ωB97X-D3(BJ) predicts that gaseous Ti(NH2)⁻ (triplet, anion of: amidotitanium) has a zero-point energy E_ZP of 0.610 eV.
B2GP-PLYP-D3(BJ)//ωB97X-D3(BJ) gives the gas-phase dissociative ionization e⁻ + Hdmpd → (CH3)2CCHCCH2⁺ + CH3 + 2 e⁻ (parent molecule: 2,4-dimethyl-1,3-pentadiene) (remark: this method's mean absolute error is over its lab check's limit) a reaction threshold energy from thermochemistry at 0 K of 10.16 eV.
harmonic transition-state theory on optB88-vdW//rev-vdW-DF2 predicts that the surface reaction BHOC(CH₃)(CHC(CH₃)(O))_ads → acac_ads + BH_ads on Rh(211) (acac: acetylacetonate) (remark: the same calculation in rev-vdW-DF2 missed its lab check on barriers; further bonds break past the saddle) has a log10 of the reverse reaction rate per site in s⁻¹ at unit coverages and 300 °C of 6.7.
r2SCAN+rVV10 predicts that Cr(CO)₆ on partially silylated alpha-cristobalite SiO₂(101) with 2.4 OSiMe3 and 2.4 OH per nm² (non-dissociative adsorption, θ = 0.61 nm⁻²) (remark: one of several forms of this termination) has a substrate deformation energy E_def,sub of 0.02 eV, an adsorbate strain energy (distortion/interaction analysis) of 0.01 eV, an interaction energy of adsorbate and substrate frozen in their adsorbed geometries of -0.50 eV and a non-local van der Waals contribution to the adsorption energy of -0.36 eV.
r2SCAN+rVV10 gives SiH4 adsorbed on bare IrO2(110) (coverage 0.83 per nm², reacted: split into SiH2 (on Ir and O), H (on O) and H (on Ir), 2 Si-H bonds opened) (remark: this method missed its lab check; the thin slab distorts; other products may be lower) a reactive chemisorption energy, gas-phase reference (negative = exothermic) of -4.95 eV.
LDA on r2SCAN+rVV10 geometries predicts that wurtzite AlN with Ga replacing Al at the 180° domain wall on (101̄0) (zigzag IDB* wall, defect charge q = 0, A_wall = 93 Å² per defect, flat-wall switching path) (remark: not checked against measurements) has an easier-direction activation barrier for a domain-wall step across the defect of 3.034 eV, a barrier to the wall stepping through the defect in the less favourable direction of 3.050 eV, an overall energy barrier for the domain wall to pass the defect, easier direction of 3.097 eV, an overall migration barrier of the domain wall past the defect in the harder direction of 3.098 eV and a pristine-wall migration barrier for the same area of wall of 2.976 eV.
HISS predicts that a Si dangling bond backed by two Si and one Ge near the interface of the HfO₂/SiO₂ stack on Si₀.₇₅Ge₀.₂₅(001) strained to Si (0.4 Å into the Si0.75Ge0.25 from interface 1, the upper (001) face of Si0.75Ge0.25 against SiO2, total charge 0, reaction: Si• + H2O → Si-OH + H) (remark: one path at one site in one model; the released atom ends up bonded, not free; the start differs between HSE06 and r2SCAN; not checked against measurements) has an E_TS − E_IS of 1.14 eV.
DFT-HSE06 predicts that barium replacing gallium in indium gallium zinc oxide (No. 160) (remark: a further charge may be stable; not checked against measurements) has a q_max (stable charge states) of 0.00 e and a lowest stable charge state of -1 e.
DD-r2SCAN predicts that a vacancy–fluorine defect pair (Va_O–F_O) in baddeleyite-type hafnia (on O bonded to 4 Hf at 2.20 Å on average and O bonded to 3 Hf at 2.08 Å on average, magnetization 0 μB per cell at charge -1 and 1 μB per cell at charge -2) (remark: a lower electronic state was found; the host also self-traps holes; such values missed their lab check) has an E_em for hole capture at q = -2 (vertical, if radiative) of 5.21 eV.
rev-vdW-DF2 gives solid Cu(C11H19O2)(C8H18Si2) (C11H19O2 has SMILES CC(C)CC(=O)C=C([O-])C(C)(C)C, C8H18Si2 has SMILES C[Si](C)(C)C#C[Si](C)(C)C) (molecular crystal, sp. gr. P21/c, Z(primitive) = 4) an average Cu-O bond distance of 1.936 Å, an average Cu-C bond distance of 1.968 Å, a shortest intermolecular d(O···H) of 2.45 Å, a shortest intermolecular d(C···H) of 2.76 Å, a nearest H–H distance between neighbouring molecules of 2.25 Å and a shortest intermolecular d(Cu···C) of 3.37 Å.
transition-state theory on ωB97M-V//r2SCAN+rVV10 predicts that the reaction OH* + BuPO3H2 → O2P(OH)Bu* + H2O (BuPO3H2 = butylphosphonic acid) on hydroxylated m-ZrO₂(1̄11) surface (4.5 bridging OH/nm²) (in-plane cell area 1.33 nm², pressure of the gas 10 Pa) (remark: r2SCAN+rVV10 missed its lab check on sticking probabilities; an upper limit; no saddle was found; with estimated vibrations) has a log10 of the reaction probability at 250 °C of 0.0.
B2GP-PLYP-D3(BJ)//ωB97X-D3(BJ) predicts that the F-loss channel forming TiOF⁻ in DEA to gaseous TiOF₂ (remark: not checked against measurements; a ground state's spin is unsure) has a reaction threshold energy from thermochemistry at 0 K of 5.10 eV.